Simulation summary

| formula | symmetry | method | result |
|---|---|---|---|
| Ca4PdN2 | Cmcm, #63 | r2SCAN meta-GGA | ⟨q_Bader⟩(Ca) 1.37 e; ⟨q_Bader⟩(Pd) -1.51 e; ⟨q_Bader⟩(N) -1.99 e |
| CsLiCeBr6 | P-31c, #163 | r2SCAN+rVV10 | energy above hull (E_hull) 52 meV atom⁻¹; cohesive energy 3.56 eV/atom; crystal density 3.60 g/cm^3 |
| MnZrO3 | P6_3cm, #185 | r2SCAN+U | saturation magnetisation μ_0M_s 0.32 T |
| RbTlCu2Cl4 | I222, #23 | r2SCAN+rVV10 | electron band mass 2.70 m_0 |
| Mn2VAl | Fm-3m | r2SCAN meta-GGA | imaginary part of the dielectric constant due to interband transitions at 0.5 eV 19; imaginary part of the dielectric constant due to interband transitions at 0.75 eV 16; imaginary part of the dielectric constant due to interband transitions at 1 eV 15; imaginary part of the dielectric constant due to interband transitions at 1.25 eV 21; imaginary part of the dielectric constant due to interband transitions at 1.5 eV 25; imaginary part of the dielectric constant due to interband transitions at 2 eV 15 |
| NiRuGe2 | Pmc2_1, #26 | r2SCAN meta-GGA | optical reflectivity R at 450 nm 46 %; optical reflectivity R at 550 nm 48 %; optical reflectivity R at 633 nm 50 %; optical reflectivity R at 650 nm 50 % |
| Ti2Fe2Rh2InAl | P-4m2, #115 | r2SCAN meta-GGA | imaginary part of the dielectric constant due to interband transitions at 3 eV 19; imaginary part of the dielectric constant due to interband transitions at 5 eV 9.4 |
| CuInAt4 | I-4 | r2SCAN+rVV10 | hole eff. mass (ab plane) 1.3 m_0; effective hole mass along the crystallographic c axis 1.2 m_0 |